Computed values

MoWGe2Si2 in P4/mmm, no. 123 was studied in DFT-PBEsol, where its bulk modulus equals 205 GPa.
Sr4CaCdP2Bi2 in P4/mmm, no. 123 was studied in DFT-PBEsol, where its bulk modulus equals 37 GPa.
Within Hartree-Fock, AlSiS3 in P-31m is found to have a bulk modulus of 83 GPa.
Cr5W4 in I4/mmm, no. 139 was studied in MACE-MPA-0 (machine-learned potential), where its bulk modulus equals 296 GPa.
In3AgRh2La3 in P-62m, no. 189 was studied in DFT-PBEsol, where its bulk modulus equals 86 GPa.
Within PET-MAD-S 1.6 (machine-learned potential), InSnSb in P63mc is found to have a bulk modulus of 30 GPa.
In5AlAs3Sb3 in Amm2 was studied in SevenNet-l3i5 (machine-learned potential), where its bulk modulus equals 40 GPa.
Within DFT (LDA), Ga4Pd3Ba in P4/mmm, no. 123 is found to have a bulk modulus of 95 GPa.
Y3Zn in Cmmm was studied in DFT-PBEsol, where its bulk modulus equals 49 GPa.
Sr2P2O7 in C2/m, no. 12 was studied in DFT-PBEsol, where its bulk modulus equals 82 GPa.
AgSeSTaO7 in Ama2, no. 40 was studied in MACE-MPA-0+D3(BJ) (machine-learned potential), where its bulk modulus equals 35 GPa.
Bi4Y3La2Sb in Imm2, no. 44 was studied in MACE-MPA-0 (machine-learned potential), where its bulk modulus equals 49 GPa.